Simulation summary

perovskite BaTiO<sub>3</sub>/BaSnO<sub>3</sub> (110) superlattice, 2 and 2 cation planes in turn, stress-free, space group Pma2, pseudocubic axes a ≤ b | DFT-PBEsol (remark: not checked against measurements) | lattice parameter a: 4.033 angstrom | lattice parameter b: 4.033 angstrom | c-axis length: 4.109 angstrom | formula unit volume V<sub>fu</sub>: 66.85 Å3 | mean metal–anion–metal bridging angle between octahedra: 176.4 deg
rs-AlN with 25 cation% Be and 25 cation% Sn, fully relaxed, single Al<sub>24</sub>Be<sub>12</sub>Sn<sub>12</sub>N<sub>48</sub> SQS | DFT (LDA) (remark: not checked against measurements) | lattice parameter a: 4.184 angstrom
polar orthorhombic (Pca21) HfO2 with Se on 1.56% of the anion sites, stress-free, Hf32O63Se cell | DFT-PBEsol (remark: not checked against measurements) | lattice parameter a: 5.250 angstrom | lattice constant b: 5.043 angstrom | unit-cell parameter c: 5.053 angstrom
planar-constrained hexagonal h-AlN with 16.7% of the cations replaced by Mg and 16.7% by Zr, on a wurtzite-phase (0001) template at +2% epitaxial strain, single quasirandom Al<sub>32</sub>Mg<sub>8</sub>Zr<sub>8</sub>N<sub>48</sub> supercell | r2SCAN+rVV10 (remark: not checked against measurements) | lattice parameter a: 3.308 angstrom | unit-cell parameter c: 4.443 angstrom
zinc blende GaN with Zn on 4.17% of the cation sites and Sn on 4.17% of the cation sites, stress-free, one quasi-random Ga44Zn2Sn2N48 cell | DFT (LDA) (remark: not checked against measurements) | lattice parameter a: 4.479 angstrom
planar-constrained hexagonal h-ZnO with 8.33% of the cations replaced by Na and 8.33% by Sc, fully relaxed, single Zn<sub>40</sub>Na<sub>4</sub>Sc<sub>4</sub>O<sub>48</sub> SQS | DFT-PBEsol (remark: not checked against measurements) | lattice parameter a: 3.461 angstrom | unit-cell parameter c: 4.472 angstrom